With PBEsol on HSE06 geometries, we obtain for Be on Si's site next to N on C's site in 4H-SiC in P63mc (4H polytype, charge 0, spin 1/2, on the hexagonal site of C and the hexagonal site of Si, about Cs symmetry, nucleus: C with 3 Si at 1.86 Å, with the most spin) a carbon-13 contact hyperfine coupling of 38.0 MHz, a dipolar ¹³C hyperfine coupling constant T (A∥ = a$_{iso}$ + 2T) of 33.5 MHz and a net spin within the atom's Voronoi cell of 0.365 electrons. With ωB97M-V//ωB97X-D3(BJ), we obtain for the gas-phase reaction Ta(CH$_{3}$)$_{3}$Cl$_{2}$ + CH$_{3}$OH → Ta(CH$_{3}$O)(CH$_{3}$)$_{2}$Cl$_{2}$ + CH$_{4}$ an Eckart tunneling correction factor for the highest transition state at 100 °C of 2.7, an Eckart tunneling correction factor for the highest transition state at 200 °C of 1.8, an Eckart tunneling correction factor for the highest transition state at 300 °C of 1.5 and an Eckart tunneling correction factor for the highest transition state at 400 °C of 1.3.